DFT results

crystal; space group; method; remark; formation enthalpy [eV per atom]
InPt4; I4/m; DFT-HSE06; doubtful: it includes the strain energy of another functional's geometry; -0.4
Sc4Y3GdO12; Pm; DFT-HSE06; -; -3.7
Mg3Au2Zn2; Cmmm; DFT-PBEsol; -; -0.3
MoTa2N3; Pmc2_1; DFT-HSE06; doubtful: it includes the strain energy of another functional's geometry; -0.8